{"compound": "TiSn9O20", "space_group": "C2/m", "system": "excess electron self-trapped as a small polaron", "method": "DFT (r2SCAN)", "EST [eV]": 0.07, "Ec − Et [eV]": 0.79, "lattice deformation energy [eV]": 0.72}
{"compound": "Sr2P2S6", "space_group": "P21/c", "system": "excess electron self-trapped as a small polaron", "method": "DFT (r2SCAN)", "EST [eV]": 0.61, "Ec − Et [eV]": 1.91, "lattice deformation energy [eV]": 1.30}
{"compound": "monoclinic ZrO2", "space_group": "P21/c", "system": "self-trapped hole", "method": "DFT (r2SCAN)", "EST [eV]": 0.38, "level energy relative to the VBM (E − E_VBM) [eV]": 1.26, "lattice deformation energy [eV]": 0.88, "activation energy for hopping [eV]": 0.06}
{"compound": "HgPbP14", "space_group": "Pnma", "system": "small hole polaron", "method": "DFT (r2SCAN)", "remark": "no self-trapped carrier was found", "EST [eV]": 0.00}
{"compound": "TiSn3O8", "space_group": "Immm", "system": "excess electron self-trapped as a small polaron", "method": "DFT (r2SCAN)", "EST [eV]": 0.31, "Ec − Et [eV]": 1.04, "lattice deformation energy [eV]": 0.73, "activation energy for hopping [eV]": 0.23}
{"compound": "VOF3", "space_group": "P21/c", "system": "excess electron self-trapped as a small polaron", "method": "r²SCAN+rVV10", "EST [eV]": 0.82, "Ec − Et [eV]": 1.74, "lattice deformation energy [eV]": 0.92, "activation energy for hopping [eV]": 0.30}
{"compound": "chalcopyrite MgSnAs2", "space_group": "I-42d", "system": "self-trapped electron", "method": "r²SCAN+rVV10", "remark": "no self-trapped carrier was found", "EST [eV]": 0.00}
{"compound": "SrMg3TiN4", "space_group": "I41/a", "system": "small hole polaron", "method": "DFT (r2SCAN)", "EST [eV]": 0.10, "level energy relative to the VBM (E − E_VBM) [eV]": 0.69, "lattice deformation energy [eV]": 0.59}
{"compound": "Y2Te3", "space_group": "R-3m", "system": "excess electron self-trapped as a small polaron", "method": "r²SCAN+rVV10", "remark": "no self-trapped carrier was found", "EST [eV]": 0.00}
{"compound": "full-Heusler Ru2TiSn", "system": "small hole polaron", "method": "DFT (r2SCAN)", "remark": "no self-trapped carrier was found", "EST [eV]": 0.00}
{"compound": "Ba3SrSb2O9", "space_group": "P-1", "system": "self-trapped electron", "method": "DFT (r2SCAN)", "EST [eV]": 0.75, "Ec − Et [eV]": 2.74, "lattice deformation energy [eV]": 1.99}
{"compound": "Zr2Pt2GaSb", "space_group": "I-42d", "system": "small hole polaron", "method": "DFT (r2SCAN)", "remark": "no self-trapped carrier was found", "EST [eV]": 0.00}
{"compound": "ordered MgSe0.2S0.8", "space_group": "I4/mmm", "system": "small hole polaron", "method": "DFT (r2SCAN)", "EST [eV]": 0.03, "level energy relative to the VBM (E − E_VBM) [eV]": 0.61, "lattice deformation energy [eV]": 0.58}
{"compound": "Mg5ZnO6", "space_group": "C2/m", "system": "excess electron self-trapped as a small polaron", "method": "DFT (r2SCAN)", "remark": "no self-trapped carrier was found", "EST [eV]": 0.00}
{"compound": "ordered Cd0.25Zn0.75Se", "space_group": "P-43m", "system": "small hole polaron", "method": "DFT (r2SCAN)", "remark": "no self-trapped carrier was found", "EST [eV]": 0.00}
{"compound": "pre-perovskite PbTiO3", "space_group": "I4/m", "system": "small hole polaron", "method": "DFT (r2SCAN)", "EST [eV]": 0.44, "level energy relative to the VBM (E − E_VBM) [eV]": 1.37, "lattice deformation energy [eV]": 0.93, "activation energy for hopping [eV]": 0.16}